Calculated properties

1. Ni1 Pd5 (space group #123), (101) slab, 7.9 Å film: HISS net magnetization 0.55 μ_B/atom
2. Fe1 Mo4 Nb5 (space group #123): DFT-PBEsol elastic modulus C13 144.7 GPa, elastic modulus C33 392.7 GPa, elastic modulus C44 56.86 GPa, maximum site-projected spin moment 1.039 Bohr magnetons, Poisson's ratio (Hill) 0.341, longitudinal sound velocity vl (polycrystalline) 5.950 km s⁻¹
3. Rh3 Si1 Y2 (space group #166), neutral antisite Rh on the Si sublattice, 24-atom cell: DFT-PBEsol DOS near EF (about ±0.4 eV) 0.564 states/eV per atom
4. In2 Pd1 (space group #140), (100) slab, 9.8 Å film: DFT-PBEsol E_vac − EF 4.01 eV
5. triclinic CuWO4 (space group P-1), (110) surface, 3.4 Å film: hybrid DFT (HSE06) (remark: not the ground state) electron affinity χ 4.96 eV
6. HfMoO4 (space group I41/amd), (110) surface, 5.3 Å film: DFT-PBEsol maximum site-projected spin moment 1.346 Bohr magnetons
7. Rb3NbS2Te2 (space group Fmm2): HISS bulk modulus K 13 GPa
8. Al2 Co3 Ti2 (space group #160), (11-20) slab, 5.5 Å film: DFT-PBEsol (remark: doubtful: the cells may differ in a second way, such as a distortion that only some of them made, so their differences needn't come from the stated change) E_surf 1.73 J m-2
9. Mg3S2Se (space group Immm), (100) surface, 7.4 Å film: GW (G0W0 from PBEsol) calculated band gap 3.28 eV
10. Hg3 S1 Te2 (space group #119), As-for-S substitution, 1 in 5: PBE0 maximum site-projected spin moment 0.224 Bohr magnetons
11. Br2 I4 Sn3 (space group #164), Sb-for-Sn substitution (next to 3 Br and 3 I), 1 in 12: hybrid DFT (HSE06) (remark: doubtful: the moment doesn't fit the electron count, so bands are partly filled on this k-mesh) calculated width of the largest electronic gap close to EF 1.464 eV, calculated E_gap (HOMO-LUMO) 0.000 eV, total spin magnetic moment of the cell 0.501 Bohr magnetons, maximum site-projected spin moment 0.255 Bohr magnetons
12. SnGe2Si4C3 (space group Cm): DFT (r2SCAN) (remark: doubtful: the cell and its end members may not have kept one structure) formation energy referenced to the Cm phases of Sn3Si4C3 and Ge3Si4C3 9.298 meV atom⁻¹